Within rev-vdW-DF2, an ordered monolayer of the thiol C11H22S (R-SH → RS* + ½ H2, R = undec-10-enyl) on (111) face of bare gold (Γ = 3.92 molecules nm⁻², 2/cell) (remark: this kind of calculation missed its lab check; without the metal adatoms that real thiolates bind; such tilts were far too large; without the herringbone reconstruction) is found to have an average tail tilt angle from the surface normal of 46.5 degrees.